alpha-Ga2O3(0001) surface, 6.8 Å slab by PW91 (remark: doubtful: it includes the strain energy of another functional's geometry) => surface energy 1.11 J/m2
AlCaAs(11-20) surface (P3m1, #156), 7.9 Å slab by r²SCAN => E_vac − E_CBM 2.86 eV
GaAl3Li4C4 (P-43m, #215) by GW (G0W0@PBE) => calculated energy band gap 1.60 eV
Zn4S3Se (Pmm2, #25) by LDA => hole effective mass mh* harmonically averaged over directions 0.310 m0
SnSiO4(1 0 0) surface (P-421m, #113), 9.1 Å slab by HSE06@PBE => VBM depth below vacuum 8.78 eV
TiZrO4(0 0 1) surface (P21, #4), 10.3 Å slab by HSE06 => E_vac − E_CBM 1.37 eV
Ge3SnSi2N8 (P1, #1) by PBE => electron effective mass 0.25 m0
Ge3Sb2Se3Te3 (Cm, #8) by PET-MAD-S 1.6 (machine-learned potential) => E_form -0.09 eV atom⁻¹